DFT results

Calculations on LiBaNpO$_{5}$ in No. 15 with r2SCAN yield an energy spacing of the two uppermost valence bands of 0.23 eV. With r2SCAN, we obtain for NiSi64 in P-43m an energy spacing of the two uppermost valence bands of 0.00 eV. With r2SCAN+rVV10, we obtain for C$_{12}$H$_{10}$I$_{3}$N$_{2}$Sb in No. 2 an energy spacing of the two uppermost valence bands of 0.21 eV. Calculations on Cs$_{2}$RbScBi$_{2}$ in No. 72 with r2SCAN+rVV10 yield an energy spacing of the two uppermost valence bands of 0.45 eV. With r2SCAN+rVV10, we obtain for stannite Ag$_{2}$CdGeSe$_{4}$ an energy spacing of the two uppermost valence bands of 0.00 eV. With r2SCAN+rVV10, we obtain for C8H11N9O5 in P21/m an energy spacing of the two uppermost valence bands of 0.02 eV. Calculations on C$_{21}$H$_{25}$NO$_{6}$ in No. 1 with r2SCAN+rVV10 yield an energy spacing of the two uppermost valence bands of 0.02 eV. With r2SCAN, we obtain for Rb$_{2}$Mg(H$_{2}$P$_{2}$O$_{7}$)$_{2}$·2H$_{2}$O in No. 2 an energy spacing of the two uppermost valence bands of 0.00 eV. With r2SCAN+rVV10, we obtain for Na$_{4}$CdP$_{2}$ in No. 166 an energy spacing of the two uppermost valence bands of 0.00 eV. With r2SCAN, we obtain for Ba$_{2}$SrWO$_{6}$ in No. 148 an energy spacing of the two uppermost valence bands of 0.06 eV. Calculations on C$_{3}$H$_{10}$Br$_{3}$HgN in No. 14 with r2SCAN+rVV10 yield an energy spacing of the two uppermost valence bands of 0.03 eV. Calculations on CsAsF4 in P21 with r2SCAN yield an energy spacing of the two uppermost valence bands of 0.00 eV.